Computed values

## ZnAgMg2Ba (#107), (100) face, 4.6 Å slab
MS0 results
remark: doubtful
density of electronic states g(E) within roughly 0.2 eV on either side of the Fermi level: 0.610 states/eV per atom